Calculated properties

r2SCAN+rVV10 gives monoclinic Bi2ZnTiO6 (bismuth zinc titanate) (Cm) a bulk modulus of 81 GPa.
r2SCAN+rVV10 predicts that triclinic Cs8NiAu8I15Br8 (P1) has a bulk modulus of 16 GPa.
r2SCAN+rVV10 predicts that monoclinic Mg2In2Te5 (C2) has a bulk modulus of 27 GPa.
r²SCAN predicts that cubic Hf3TaN (Pm-3m) has a bulk modulus of 176 GPa.
r2SCAN+rVV10 gives margarosanite (Ca2PbSi3O9) a bulk modulus of 78 GPa.
r2SCAN+rVV10 predicts that orthorhombic Nb3SiTe6 (Pnma) has a bulk modulus of 40 GPa.
r²SCAN predicts that orthorhombic RaSc2O4 (Pnma) has a bulk modulus of 138 GPa.
r2SCAN+rVV10 gives tetragonal Cu2TaPdTe4 (P-42m) a bulk modulus of 35 GPa.
r²SCAN predicts that triclinic Ag16Cu8OsO4(PO4)7 (P1) has a bulk modulus of 72 GPa.
r²SCAN predicts that monoclinic CuTa2Te4 (Pm) has a bulk modulus of 64 GPa.
r²SCAN gives rhombohedral Ta7V6 (R-3m) a bulk modulus of 207 GPa.
r²SCAN predicts that Fe2Ni8Ge (C2/m) has a bulk modulus of 202 GPa.
r²SCAN predicts that hexagonal Zr5Sn3B (P63/mcm) has a bulk modulus of 116 GPa.
r²SCAN gives YSc5Pd6 (P4/mmm) a bulk modulus of 117 GPa.
r²SCAN gives Ce2Zn (C2/c) a bulk modulus of 50 GPa.
r2SCAN+rVV10 predicts that hexagonal BaRhAs (P63/mmc) has a bulk modulus of 77 GPa.